Calculated properties

| Compound | Theory | Remark | Result |
|---|---|---|---|
| AlGaN$_2$(0001) covered by Be | r2SCAN with HSE06 band edges | this method failed its lab check | electron barrier height 0.43 eV; hole barrier height 3.75 eV |
| Li$_3$PO$_4$(110) (lithiophosphate type) with a Ru(0001) overlayer | r2SCAN+rVV10 with HSE06 band edges | - | electron barrier height 4.40 eV |
| Si(111) covered by Rh$_2$Ge | r2SCAN with HSE06 band edges | - | electron barrier height 0.71 eV; hole barrier height 0.41 eV |
| β-Ga$_2$O$_3$(001) covered by FeB$_4$ | r2SCAN with HSE06 band edges | this method failed its lab check | electron barrier height 0.20 eV; hole barrier height 3.98 eV |
| RuO$_2$(110)–single-layer PtSe$_2$ interface | r2SCAN+rVV10 with HSE06 band edges | this method failed a lab check: a barrier's change between two contacts, against spectra | electron barrier height 1.166 eV; hole barrier height 0.575 eV |
| CoSi$_2$(111)–single-layer WSi$_2$N$_4$ interface | r2SCAN+rVV10 with HSE06 band edges | this method failed a lab check: a barrier's change between two contacts, against spectra | electron barrier height 1.879 eV; hole barrier height 0.815 eV |
| CaTiO$_3$(001) (orthorhombic perovskite type) with an Ir(111) overlayer | r2SCAN+rVV10 with HSE06 band edges | - | electron barrier height 0.62 eV |
| ZnO(10$\bar{1}$0) covered by HfSi | r2SCAN with HSE06 band edges | this method failed its lab check | electron barrier height -0.20 eV; hole barrier height 2.70 eV |
| GaAs(100) covered by WRh$_3$ | r2SCAN with HSE06 band edges | this method failed its lab check | electron barrier height 0.66 eV; hole barrier height 0.56 eV |
| film of Y$_2$C(0001) on CuGaTe$_2$(103) | r2SCAN+rVV10 with HSE06 band edges | this method failed a lab check: a barrier's change between two metals on one substrate | electron barrier height 0.59 eV; hole barrier height 0.61 eV |
| AlN(0001) covered by ZrPd$_3$ | r2SCAN with HSE06 band edges | this method failed its lab check | electron barrier height 2.72 eV; hole barrier height 2.89 eV |
| film of TaB$_2$(10$\bar{1}$1) on rhombohedral GeTe(11$\bar{2}$0) | r2SCAN+rVV10 with HSE06 band edges | this method failed a lab check: a barrier's change between two metals on one substrate | electron barrier height 0.67 eV |